Calculated properties

1. Ge-Si bond breaking by H2O, with assistance from H$_{3}$PO$_{4}$, in the water-solvated GeH$_{3}$-SiH$_{3}$ cluster model of SiGe, direct mechanism with no adduct intermediate, 3 additional explicit waters, etchant concentration 1 mol/L: r²SCAN-D4/SMD//B3LYP-D4 (remark: this method missed its lab check; the change with temperature is unreliable; ωB97M-V's barriers for Ge and SiGe are far above those from measured etch rates) log10 of the per-bond transition state theory rate in s⁻¹ at 80 °C in 1 M etchant -15.0, log10 of the per-bond transition state theory rate in s⁻¹ at 160 °C in 1 M etchant -11.4
2. Mo–O bond scission in MoO$_{2}$(OH)-OMoO$_{2}$OH, a molecular model of MoO$_{3}$, via acidic hydrolysis with H$_{3}$O⁺ in water, hydrolytic pathway, 1 M etchant, 4 added explicit waters: LC-ωPBE-D3(BJ)/SMD//B3LYP-D4 (remark: this method missed its lab check; the change with temperature is unreliable; the metal has fewer neighbors than in many solids, so may react far more easily than its film; the metal may hold too few waters; ωB97M-V's barriers on metals are below measured ones; forms with a further bridge, which can be much lower, were left out) log10 of the per-bond transition state theory rate in s⁻¹ at 80 °C in 1 M etchant 4.0, log10 of the per-bond transition state theory rate in s⁻¹ at 160 °C in 1 M etchant 3.6
3. cleavage of the Si–Ge bond by HF in water for the Si(OH)$_{2}$F-GeH$_{3}$ cluster model of SiGe, associative attack at 1 molar etchant, with 3 more water molecules included explicitly: LC-ωPBE-D3(BJ)/SMD//B3LYP-D4 (remark: this method missed its lab check; the change with temperature is unreliable; ωB97M-V's barriers for Ge and SiGe are far above those from measured etch rates) log10 of the per-bond transition state theory rate in s⁻¹ at 80 °C in 1 M etchant -0.3
4. Si–Si scission by HF(aq) in SiH$_{3}$-SiH$_{3}$ (Si cluster model), associative attack at 1 molar etchant, with 4 more water molecules included explicitly: DLPNO-CCSD(T)/CBS//B3LYP-D4 plus ωB97M-V/SMD solvation (remark: this method missed its lab check; the change with temperature is unreliable; a structure keeps a stray imaginary mode) log10 of the per-bond transition state theory rate in s⁻¹ at 80 °C in 1 M etchant -4.4